When Sc2O3 in No. 167 (uniaxial [1-100] strain of -3%) is calculated with PBEsol, the average transverse strain is 1.037 %.

We ran LDA on kesterite Cu2ZnGeSe4 (-4.5% biaxial strain in (100), no Poisson relaxation) (remark: doubtful) and found that its energy difference ΔE with respect to the unstrained lattice is 48.85 meV atom⁻¹.

We ran PBE+D3(BJ) on rocksalt AlP and found that its DOS at the Fermi level is 0.329 states/eV per atom, its average Fermi velocity is 6.460 10⁵ m/s, its Hill shear modulus is 55.91 GPa, its aggregate Young's modulus Y (VRH) is 143.3 GPa, its relative energy vs. the wurtzite polymorph is 203.3 meV atom⁻¹ and its Poisson's ratio (Voigt–Reuss–Hill average) is 0.282.

We ran HSE06@PBE on a 2D slab of GeSb2Se2Te2 (in-plane uniaxial ε = +2%, ⊥ shortest lattice translation, other dimensions kept constant) (remark: doubtful) and found that its IP is 4.75 eV.

We ran MACE-MPA-0 (machine-learned potential) on HfVO4 in No. 14 (uniaxial [010] strain of +0.8%) and found that its energy difference ΔE with respect to the unstrained lattice is 0.326 meV atom⁻¹ and its σ (uniaxial, tension positive) is 1.139 GPa.

We ran optB88-vdW on w-BN in P63mc and found that its bulk elastic modulus is 375 GPa. In the lab, it shows a bulk modulus of 400 GPa (wurtzite, 300 K).

When Bi2O5 in No. 65 is calculated with r2SCAN, the DOS at the Fermi level is 0.357 states/eV per atom.

When K4ZnBiAs in No. 160 (biaxial ε_∥ = +1%, (10-10) plane) is calculated with PBE, the lattice parameter c is 28.70 Å, the density is 2.828 g/cm^3, the average nearest-neighbor distance is 3.053 Å, the min. As–1NN distance is 2.321 Å, the distance from As to its farthest first-shell neighbor is 2.321 Å and the strain perpendicular to the (10-10) plane is -0.543 %.